Calculated properties

[r2SCAN] cubic BAs (space group F-43m), O on As's site (remark: the spin is unsure): number of unpaired electrons in the +1 charge state = 0.0, number of unpaired electrons in the 0 charge state = 1, number of unpaired electrons in the -1 charge state = 2, m_loc(O), q = 0, PAW-sphere projection = 0.04 Bohr magnetons, m_loc(O), q = -1, PAW-sphere projection = 0.06 Bohr magnetons
[r2SCAN] 4H-silicon carbide (space group P63mc), interstitial Cl (Cl(i)) (remark: the spin is unsure; a lower state may be missing): number of unpaired electrons in the +1 charge state = 0.0, number of unpaired electrons in the 0 charge state = 1, number of unpaired electrons in the -1 charge state = 0.0, m_loc(Cl), q = 0, PAW-sphere projection = 0.01 Bohr magnetons
[r2SCAN] HfZrO4 (space group P21), Ce on Zr's site, an ordered alloy: number of unpaired electrons in the 0 charge state = 0.0, number of unpaired electrons in the -1 charge state = 1, m_loc(Ce), q = -1, PAW-sphere projection = 0.92 Bohr magnetons
[r2SCAN+rVV10] 1T-HfS2 (space group P-3m1), interstitial W (remark: a lower state may be missing; the spin is unsure): number of unpaired electrons in the +4 charge state = 2, number of unpaired electrons in the +3 charge state = 3, number of unpaired electrons in the +2 charge state = 2, number of unpaired electrons in the +1 charge state = 1
[r2SCAN+rVV10] zinc-blende indium arsenide, vanadium substituting for In: number of unpaired electrons in the 0 charge state = 2, m_loc(V), q = 0, PAW-sphere projection = 1.96 Bohr magnetons
[r2SCAN] YAG (YAG), C substituting for Y (C(Y)): number of unpaired electrons in the +1 charge state = 0.0, number of unpaired electrons in the 0 charge state = 1, number of unpaired electrons in the -1 charge state = 0.0, number of unpaired electrons in the -2 charge state = 1, number of unpaired electrons in the -3 charge state = 0.0, m_loc(C), q = 0, PAW-sphere projection = 0.46 Bohr magnetons
[r2SCAN] hexagonal lanthana, interstitial Ru (Ru(i)) (remark: the spin is unsure; a lower state may be missing): number of unpaired electrons in the +6 charge state = 2, number of unpaired electrons in the +5 charge state = 3, number of unpaired electrons in the +3 charge state = 1, number of unpaired electrons in the +2 charge state = 0.0, number of unpaired electrons in the +1 charge state = 1, number of unpaired electrons in the 0 charge state = 0.0
[r2SCAN+rVV10] hexagonal molybdenum ditelluride, Al substituting for Mo (Al(Mo)) (remark: the spin is unsure): number of unpaired electrons in the -1 charge state = 2, number of unpaired electrons in the -2 charge state = 1, m_loc(Al), q = -1, PAW-sphere projection = -0.01 Bohr magnetons, m_loc(Al), q = -2, PAW-sphere projection = 0.00 Bohr magnetons
[r2SCAN] HfSiO4 (space group I41/amd), interstitial F (remark: a lower state may be missing): number of unpaired electrons in the +1 charge state = 0.0, number of unpaired electrons in the 0 charge state = 1, number of unpaired electrons in the -1 charge state = 0.0
[r2SCAN+rVV10] alpha-GeSe (space group Pnma), In on Ge's site: number of unpaired electrons in the 0 charge state = 1, number of unpaired electrons in the -1 charge state = 0.0, m_loc(In), q = 0, PAW-sphere projection = 0.20 Bohr magnetons
[r2SCAN+rVV10] zinc-blende InP (space group F-43m), Ru on In's site (remark: the spin is unsure): number of unpaired electrons in the +1 charge state = 0.0, number of unpaired electrons in the 0 charge state = 1, m_loc(Ru), q = 0, PAW-sphere projection = 0.49 Bohr magnetons
[r2SCAN] CaF2 (space group Fm-3m), Na on Ca's site: number of unpaired electrons in the 0 charge state = 1, number of unpaired electrons in the -1 charge state = 0.0
[r2SCAN] α-aluminum oxide (space group R-3c), Sb substituting for Al (Sb(Al)): number of unpaired electrons in the +2 charge state = 0.0, number of unpaired electrons in the 0 charge state = 0.0, number of unpaired electrons in the -1 charge state = 1, number of unpaired electrons in the -2 charge state = 0.0, number of unpaired electrons in the -4 charge state = 0.0, m_loc(Sb), q = -1, PAW-sphere projection = 0.40 Bohr magnetons
[r2SCAN] BN (boron nitride) (space group F-43m), C substituting for N (C(N)): number of unpaired electrons in the 0 charge state = 1, number of unpaired electrons in the -1 charge state = 0.0
[r2SCAN] zinc-blende aluminum arsenide, interstitial Ta (Ta(i)) (remark: the spin is unsure; a lower state may be missing): number of unpaired electrons in the +2 charge state = 3, number of unpaired electrons in the +1 charge state = 2, number of unpaired electrons in the 0 charge state = 1, m_loc(Ta), q = +2, PAW-sphere projection = 1.51 Bohr magnetons, m_loc(Ta), q = +1, PAW-sphere projection = 0.99 Bohr magnetons, m_loc(Ta), q = 0, PAW-sphere projection = 0.50 Bohr magnetons
[r2SCAN+rVV10] 2H-WSe2 (space group P63/mmc), Hf on W's site (remark: the spin is unsure): number of unpaired electrons in the -1 charge state = 1, number of unpaired electrons in the -2 charge state = 0.0, m_loc(Hf), q = -1, PAW-sphere projection = 0.09 Bohr magnetons